Calculated properties

| compound | space group | system | method | remark | result |
|---|---|---|---|---|---|
| CuAl2 | I4/mcm | dissolved Ag, rich limits set by the pure elements or spontaneous vacancies, ignoring other compounds | r2SCAN | this method missed its lab check | equilibrium activation energy of diffusion by Al vacancies, from its most stable site (Cu-rich) 1.59 eV; equilibrium activation energy of diffusion by Al vacancies, from its most stable site (Al-rich) 1.96 eV |
| cubic Al₃Sc | Pm-3m, no. 221 | Mn solute, rich limits from the elemental reference phases or the onset of spontaneous vacancy formation, neglecting secondary compound phases | r2SCAN | this method missed its lab check | equilibrium activation energy of diffusion by Al vacancies, from its most stable site (Al-rich) 3.23 eV; equilibrium activation energy of diffusion by Al vacancies, from its most stable site (Sc-rich) 2.06 eV |
| tetragonal TiAl₃ | I4/mmm, no. 139 | Cu solute, rich limits from the elemental reference phases or the onset of spontaneous vacancy formation, neglecting secondary compound phases | r2SCAN | this method missed its lab check; this route is in doubt | equilibrium activation energy of diffusion by Al vacancies, from its most stable site (Ti-rich) 3.12 eV; equilibrium activation energy of diffusion by Al vacancies, from its most stable site (Al-rich) 4.07 eV |